- Cu₃ZrF₁₃ (Cm): r²SCAN mass density 3.86 g/cm^3, atomisation energy per atom 3.97 eV/atom
- CuAlSi2P4 (I-4), no spin: r²SCAN mass density 3.04 g/cm^3, atomisation energy per atom 4.20 eV/atom
- Cs₂MnFe(CN)₆ (Fm3̄m): r²SCAN+rVV10 mass density 3.11 g/cm^3, formation energy with respect to competing phases 13 meV atom⁻¹, atomisation energy per atom 5.60 eV/atom
- MgCdS2 (F-43m): r²SCAN+rVV10 mass density 3.51 g/cm^3, formation energy with respect to competing phases 34 meV atom⁻¹, atomisation energy per atom 3.53 eV/atom
- Na2MgMn4Cl13 (C2/m): r²SCAN+U mass density 2.62 g/cm^3, formation energy with respect to competing phases 27 meV atom⁻¹
- NbFeSb (F4̄3m): PBE mass density 8.50 g/cm^3, atomisation energy per atom 5.21 eV/atom
- Sr₄CoFeN₄ (Cm): r²SCAN mass density 4.79 g/cm^3, formation energy with respect to competing phases 43 meV atom⁻¹, atomisation energy per atom 4.26 eV/atom
- La2Pd3P4 (P-4m2): r²SCAN mass density 7.01 g/cm^3, formation energy with respect to competing phases 9 meV atom⁻¹, atomisation energy per atom 4.88 eV/atom, N(EF) 0.34 per eV per atom